Simulation summary

Q: What does r2SCAN give for ZnTeO₄ (No. 14)?
A: The bulk modulus B0 is 146 GPa.

Task: estimate the r2SCAN result for Pt₁₅AgSi₈ (No. 119).
Answer: bulk modulus B0 217 GPa

Q: What does r2SCAN give for Li₃MnCr₂O₆ (No. 2)?
A: The bulk modulus B0 is 127 GPa.

Q: What does r2SCAN give for Cs₇MgPd₄I₂₄ (No. 8)?
A: The bulk modulus B0 is 11 GPa.

Task: estimate the PBEsol result for CrTi2O6 (P-31m).
Answer: bulk modulus B0 233 GPa

Q: What does r2SCAN give for β-HgCrO₄?
A: The bulk modulus B0 is 49 GPa.

Q: What does r2SCAN give for Dy5S4 (R-3m)?
A: The bulk modulus B0 is 88 GPa.

Task: estimate the r2SCAN result for Nd5Se4 (R-3m).
Answer: bulk modulus B0 66 GPa

Q: What does r2SCAN give for ordered PbZr₀.₈Ti₀.₂O₃ (No. 8)?
A: The bulk modulus B0 is 125 GPa.

Task: estimate the r2SCAN result for VFe₁₄Al (No. 65).
Answer: bulk modulus B0 159 GPa

Task: estimate the r2SCAN result for V₁₂Al₃C₈ (No. 193).
Answer: bulk modulus B0 212 GPa

Q: What does r2SCAN+rVV10 give for olivine-type Ca₂SnS₄?
A: The bulk modulus B0 is 44 GPa.

Q: What does r2SCAN give for Tb2Er3Si4 (P21/c)?
A: The bulk modulus B0 is 83 GPa.

Task: estimate the r2SCAN result for MoAl₄ (No. 8).
Answer: bulk modulus B0 119 GPa

Q: What does r2SCAN give for Cs₁₂Pb₁₁CrBr₂₄Cl₁₂ (No. 2)?
A: The bulk modulus B0 is 19 GPa.

Task: estimate the r2SCAN+rVV10 result for Y₅Sb₄Se (No. 71).
Answer: bulk modulus B0 69 GPa

Q: What does r2SCAN+D4 give for Nd₄C₂O (No. 166)?
A: The bulk modulus B0 is 64 GPa.

Q: What does r2SCAN give for Ag2Ga2Se3S (C2)?
A: The bulk modulus B0 is 52 GPa.

Q: What does r2SCAN give for Ba2TeBr2 (P-3m1)?
A: The bulk modulus B0 is 28 GPa.

Q: What does r2SCAN give for YCu₃S₃ (No. 148)?
A: The bulk modulus B0 is 84 GPa.

Q: What does r2SCAN give for alpha-Si3N4 (P31c)?
A: The bulk modulus B0 is 240 GPa.
As measured, it has a bulk modulus of 248 GPa (α, polycrystal).

Task: estimate the r2SCAN+U result for MgFeV(P₂O₇)₂ (No. 1).
Answer: bulk modulus B0 69 GPa

Task: estimate the PBEsol result for GaGeO₃ (No. 162).
Answer: bulk modulus B0 126 GPa

Task: estimate the r2SCAN+U result for Li₁₆Mn₇MoTe₈O₄₈ (No. 146).
Answer: bulk modulus B0 152 GPa

Task: estimate the r2SCAN+rVV10 result for K₂Pt₃SnSe₆ (No. 164).
Answer: bulk modulus B0 30 GPa

Task: estimate the r2SCAN result for ZrFe₃ (No. 115).
Answer: bulk modulus B0 145 GPa

Q: What does r2SCAN+rVV10 give for CsTl4Bi2 (Cmmm)?
A: The bulk modulus B0 is 27 GPa.

Task: estimate the r2SCAN result for Hf6PtC4 (Cmcm).
Answer: bulk modulus B0 207 GPa

Task: estimate the r2SCAN result for BaMg11 (I41/amd).
Answer: bulk modulus B0 34 GPa

Task: estimate the PBEsol result for pyrochlore Bi₂Ir₂O₇.
Answer: bulk modulus B0 203 GPa

Q: What does r2SCAN give for kesterite Ag₂ZnGeS₄ (No. 82)?
A: The bulk modulus B0 is 66 GPa.

Task: estimate the r2SCAN+rVV10 result for PdIn₃₁Sn₁₆Se₁₆ (No. 3).
Answer: bulk modulus B0 42 GPa